Li<sub>2</sub>Mn<sub>3</sub>Rh<sub>2</sub>O<sub>10</sub> (lithium manganese rhodium oxide) (I4<sub>1</sub>)
functional: r2SCAN+U
remark: the magnetic order is undecided
net magnetization: 0.53 μB/atom

Sc<sub>2</sub>Rh<sub>4</sub>IrAlB<sub>2</sub> (P4/mbm)
functional: r²SCAN
net magnetization: 0.00 μB/atom

Ti5Ge (P-1)
functional: r²SCAN
calculated density: 5.09 g cm⁻³
energy above the lowest-energy combination of other phases: 34 meV per atom
atomization energy per atom: 4.85 eV atom⁻¹
electronic density of states at the Fermi level N(E<sub>F</sub>): 0.72 per eV per atom

intermetallic Mn<sub>6</sub>Sn (C2/m)
functional: r²SCAN
theoretical electronic band gap: 0.00 eV

Ba<sub>2</sub>SnO<sub>3</sub> (barium tin oxide) (Pnma)
functional: r²SCAN
theoretical electronic band gap: 2.78 eV

TlInAs<sub>2</sub> (thallium indium arsenide) (Cmmm)
functional: r2SCAN+rVV10
theoretical electronic band gap: 0.00 eV

phosphorus(V) sulfide (R3)
functional: r2SCAN+rVV10
rigidity modulus: 4 GPa
tensile modulus: 10 GPa

InSbSiSe<sub>5</sub> (P2<sub>1</sub>/c)
functional: r2SCAN+rVV10
heat of formation: -0.49 eV atom⁻¹